Simulation summary

Formula  Case  Functional  Remark  Bond cleavage energy at 0 K [eV]
loss of OH from WCl2(OH) to give WCl2 in the gas phase  -  r²SCAN-D4//ωB97X-D3(BJ)  not checked against measurements; a ground state's spin is unsure  4.84
the gas-phase dissociation BrCl → Br + Cl  -  CCSD(T)//ωB97X-D3(BJ)  not checked against measurements  2.12
vapor-phase elimination of atomic O from MoOClI to give MoClI  -  CCSD(T)//ωB97X-D3(BJ)  not checked against measurements; some of this molecule's thresholds have a large triples correction  6.76
the gas-phase dissociation SiMe3Br → SiMe2Br + CH3  -  PBE0-D3(BJ)//ωB97X-D3(BJ)  not checked against measurements  3.77
gas-phase dissociation tBuOH → tBu + OH  parent molecule: tert-butanol  ωB97M-V//ωB97X-D3(BJ)  not checked against measurements  4.03
gas-phase dissociation IrCp(CO)(CNMe) → Ir(CO)(CNMe) + Cp  CNMe: methyl isocyanide  B2GP-PLYP-D3(BJ)//ωB97X-D3(BJ)  not checked against measurements  4.10
loss of NH2 from Ge(NH2)3 to give Ge(NH2)2 in the gas phase  -  B2GP-PLYP-D3(BJ)//ωB97X-D3(BJ)  not checked against measurements  1.44
gas-phase dissociation MoCp2Br2 → MoCp2Br + Br  -  ωB97M-V//ωB97X-D3(BJ)  not checked against measurements  2.27
the gas-phase dissociation CH2=CMeCOOMe → CH3C(CH2)CO + OCH3  parent molecule: methyl methacrylate  PBE0-D3(BJ)//ωB97X-D3(BJ)  not checked against measurements  4.04
the gas-phase dissociation AlMe2(PH3) → AlMe2 + PH3  -  CCSD(T)//ωB97X-D3(BJ)  not checked against measurements  0.40
the gas-phase dissociation CF2CFCF2 → CF2CFCF + F  parent molecule: pentafluoroallyl radical  CCSD(T)//ωB97X-D3(BJ)  not checked against measurements  4.27
vapor-phase elimination of atomic I from BBrI to give BBr  -  B2GP-PLYP-D3(BJ)//ωB97X-D3(BJ)  not checked against measurements  2.07
As(SH) → As + SH (gas phase)  -  r²SCAN-D4//ωB97X-D3(BJ)  not checked against measurements  2.61
gas-phase dissociation Cu(thd) → Cu + thd  thd: 2,2,6,6-tetramethyl-3,5-heptanedionato  r²SCAN-D4//ωB97X-D3(BJ)  not checked against measurements  3.50
the gas-phase dissociation La(SH) → La + SH  -  ωB97M-V//ωB97X-D3(BJ)  not checked against measurements; spin-contaminated; an atom's spin-orbit lowering may be too small  3.80
gas-phase dissociation Hf(NMe2)2(OiPr) → Hf(NMe2)2 + OiPr  -  ωB97M-V//ωB97X-D3(BJ)  not checked against measurements  4.94
the gas-phase dissociation TiF2Cl2 → TiF2Cl + Cl  -  r²SCAN-D4//ωB97X-D3(BJ)  not checked against measurements  4.28
the gas-phase dissociation IrF2Cl → IrFCl + F  -  B2GP-PLYP-D3(BJ)//ωB97X-D3(BJ)  not checked against measurements  3.27
gas-phase dissociation Mn(MeCp)(CO)3 → Mn(MeCp)(CO)2 + CO  -  B2GP-PLYP-D3(BJ)//ωB97X-D3(BJ)  not checked against measurements; the double hybrid and the other functionals disagree; a ground state's spin is unsure; spin-contaminated  3.35
vapor-phase elimination of atomic Br from ZrCl2Br to give ZrCl2  -  ωB97M-V//ωB97X-D3(BJ)  not checked against measurements  4.52
the gas-phase dissociation SiMe2(OH) → SiMe2 + OH  -  r²SCAN-D4//ωB97X-D3(BJ)  not checked against measurements  4.51
the gas-phase dissociation NiBr(NH2) → NiBr + NH2  -  ωB97M-V//ωB97X-D3(BJ)  not checked against measurements  2.94
gas-phase dissociation SiMe(OSiH3) → Si(OSiH3) + CH3  -  r²SCAN-D4//ωB97X-D3(BJ)  not checked against measurements  2.93
loss of SH from MgCl(SH) to give MgCl in the gas phase  -  B2GP-PLYP-D3(BJ)//ωB97X-D3(BJ)  not checked against measurements  3.45